Calculated properties

Cs2TlSb3As4(0 1 2) [P212121] | r2SCAN+rVV10 | surface energy: 0.23 J/m²
beryllium gallium oxide (BeGa2O4) [I-42d], (1 0 1)-oriented surface | r²SCAN (remark: may be polar) | surface energy: 2.22 J/m²
K2GeTe4(1 0 1) [Pnma] | r²SCAN | surface energy: 0.16 J/m²
silver mercury oxide (Ag2HgO2) [P21/c], (1 0 1)-oriented surface | r2SCAN+rVV10 (remark: may be polar) | surface energy: 0.73 J/m²
Zr2RhIrGeTe(1 1 2) [Pmm2] | r²SCAN (remark: may be polar) | surface energy: 1.68 J/m²
Bi4Se5S [P21/m], (201) surface | r2SCAN+rVV10 | surface energy: 0.35 J/m²
MgSi2C2(0001) [P63/mmc] | r²SCAN | surface energy: 1.69 J/m²
intermetallic Gd2Fe3Ni7(1 0 0) [Cmmm] | r²SCAN | surface energy: 1.98 J/m²